DFT (PBE) run on Mg3ZnS4 in P4/mmm, at 6 GPa (remark: doubtful: it includes the strain energy of another functional's geometry) finished: enthalpy relative to the R-3m phase = -2.14 meV per atom